First-principles data

At the r²SCAN+rVV10 level, orthorhombic ZrTa2O7 in Pnma shows a volume per atom of 11.6 Å^3/atom. According to r2SCAN meta-GGA, Sr2GeO3 in P21/c has an E_form of -2.58 eV/atom. At the r²SCAN+rVV10 level, orthorhombic Cu2ZnFeAl3Te8 in Cmm2 shows a mass per unit volume of 5.28 g/cm³, an energy above the convex hull of competing phases of 32 meV atom⁻¹ and an E_coh per atom of 3.43 eV/atom. According to r2SCAN meta-GGA, the (1 0 3) facet of tetragonal YFe2Ge2 in I4/mmm has an E_vac − E_F of 4.05 eV. According to r2SCAN meta-GGA, monoclinic Ga2SiO5 in P21/m has a calculated energy band gap of 4.10 eV. At the r²SCAN+U+rVV10 level, orthorhombic Zn2Sb2O5 in Pbam (NM calculation) shows a mass per unit volume of 6.00 g/cm³. At the r²SCAN+U level, Cu2Ni7O12 in C2/m shows a magnetization M of 0.00 μB/atom. At the r²SCAN+rVV10 level, the (100) surface of InGe2As in I-42d shows a surface formation energy of 0.73 J/m^2.